DFT results

According to DFT-r2SCAN, BaO8Sn2Sr3 [Amm2, No. 38] (remark: doubtful: the cell and its end members may not have kept one structure) has an energy of mixing from Ba2SnO4 and Sr2SnO4 in the I4/mmm structure of 9.021 meV/atom.